Computed values

Calculations on the reaction Rh(acac)(cod)* → Rh(CH3C(O)CHC(CH2)O)(cod)* + H* on Rh(111) precovered with 10.2 H per nm² (1.57 nm² cell, acac: acetylacetonate, cod: 1,5-cyclooctadiene) with harmonic transition-state theory on rev-vdW-DF2 (remark: this method missed its lab check on clean surfaces' barriers; any barrier to entering the layer is left out; may be too fast, as any rise to the separated fragments isn't counted) yield a log10 of the reaction probability per collision from the gas (300 °C, if the layer doesn't block it) of 0.0.
Calculations on the reaction Ru(EtCp)2* → Ru(cyclo[C(CHCH3)CHCHCHCH])(EtCp)* + H* on Ru(0001) precovered with 10.1 H per nm² (supercell area of 1.59 nm²) with harmonic transition-state theory on RPBE//rev-vdW-DF2 (remark: the search may have missed a lower arrangement of the layer; any barrier to entering the layer is left out; may be too fast, as any rise to the separated fragments isn't counted) yield a log10 of the reaction probability per collision from the gas (300 °C, if the layer doesn't block it) of -18.3.
Calculations on *MoOCl₄ → *MoCl₄ + *O on Mo(110) predosed with silicon to 10.7 atoms nm⁻² (supercell area of 1.12 nm²) with harmonic transition-state theory on RPBE//rev-vdW-DF2 (remark: may be too fast, as any rise to the separated fragments isn't counted) yield a log10 of the reaction probability per collision from the gas (300 °C) of 0.0.
Calculations on the reaction AlH(CH3)2* → Al(CH3)2* + H* on Al-terminated θ-CuAl2(001) precovered with 2.2 acac per nm² (1.83 nm² cell, acac: acetylacetonate) with harmonic transition-state theory on r2SCAN+rVV10//rev-vdW-DF2 (remark: the same calculation in rev-vdW-DF2 missed its lab check on clean surfaces' barriers; the layer has a lower arrangement that the search missed; the surface itself rearranges; counts from the reactant's rearranged layer) yield a log10 of the reaction probability per collision from the gas (300 °C, if the layer doesn't block it) of 0.0.
Calculations on H loss from Si₂H₆* to give SiH₃SiH₂* and H* on the Si-terminated (112) facet of tetragonal-phase MoSi₂ already carrying 12.1 O adatoms per nm² (supercell area of 1.24 nm²) with harmonic transition-state theory on RPBE//rev-vdW-DF2 (remark: the layer has a lower arrangement that the search missed; the surface itself rearranges; may include a further rebuilding of the surface) yield a log10 of the reaction probability per collision from the gas (300 °C, if the layer doesn't block it) of -14.6.
With harmonic transition-state theory on rev-vdW-DF2, we obtain for the reaction Ir(EtCp)(cod)* → Ir(cyclo[CCH2CH2CHCHCH2CH2CH])(EtCp)* + H* on Ir(111) precovered with 5.0 O per nm² (1.61 nm² cell, cod: 1,5-cyclooctadiene) (remark: this method missed its lab check on clean surfaces' barriers; the barrier may be too high, as the path starts above the reactants' lowest state; any barrier to entering the layer is left out; may be too fast, as any rise to the separated fragments isn't counted) a log10 of the reaction probability per collision from the gas (300 °C, if the layer doesn't block it) of -0.1.
With harmonic transition-state theory on rev-vdW-DF2, we obtain for the elementary step SiFI₃* → SiI₃* + F* on the Si-terminated (011) surface of PtSi (axes b < a < c) (remark: this method missed its lab check on barriers; the path may rise further; only an estimate, as no saddle converged; further bonds break past the saddle) a log10 of the reaction probability per collision from the gas (300 °C) of -0.7.
Calculations on breakdown of AlH₂(CH₂CHCH₂) already adsorbed on Al/Ir-terminated IrAl(110) into AlH₂* and CH₂CHCH₂* with harmonic transition-state theory on optB88-vdW//rev-vdW-DF2 (remark: the same calculation in rev-vdW-DF2 missed its lab check on barriers; the barrier may be far too high, as the path may not begin at the reactant's lowest pose; an earlier saddle may be higher) yield a log10 of the reaction probability per collision from the gas (300 °C) of 0.0.
With harmonic transition-state theory on RPBE//rev-vdW-DF2, we obtain for the reaction Al(CH3)3* → Al(CH3)2* + CH3* on Al/Sc-terminated Al3Sc(111) precovered with 10.3 Sc per nm² (1.16 nm² cell) (remark: the barrier may be too high, as the path starts above the reactants' lowest state; may be too fast, as any rise to the separated fragments isn't counted) a log10 of the reaction probability per collision from the gas (300 °C) of 0.0.
With harmonic transition-state theory on RPBE//rev-vdW-DF2, we obtain for the reaction Ti(N(CH3)2)4* → Ti(CH3NCH2)(N(CH3)2)3* + H* on Si-terminated C54-TiSi2(111) precovered with 17.6 Ti per nm² (supercell area of 1.82 nm²) (remark: the barrier may be too high, as the path starts above the reactants' lowest state; the program warned about an electronic state; may be too fast, as any rise to the separated fragments isn't counted) a log10 of the reaction probability per collision from the gas (300 °C) of -11.3.
Calculations on the reaction Ni(acac)2* → Ni(acac)* + acac* on Al/Ni-terminated NiAl(110) precovered with 12.2 Al per nm² (1.64 nm² cell, acac: acetylacetonate) with harmonic transition-state theory on rev-vdW-DF2 (remark: this method missed its lab check on clean surfaces' barriers; the barrier may be far too high, as the path may not begin at the reactant's lowest pose; the saddle has no imaginary mode on a rigid slab; the saddle is mainly another motion than the bond's breaking; may be too fast, as any rise to the separated fragments isn't counted) yield a log10 of the reaction probability per collision from the gas (300 °C) of 0.0.
With harmonic transition-state theory on r2SCAN+rVV10//rev-vdW-DF2, we obtain for the reaction Si3H8* → SiH3SiH2SiH2* + H* on Ru/Si-terminated CsCl-type RuSi(110) (remark: the same calculation in rev-vdW-DF2 missed its lab check on barriers; the surface itself rearranges; it probably has a faster way to split) a log10 of the reaction probability per collision from the gas (300 °C) of 0.0.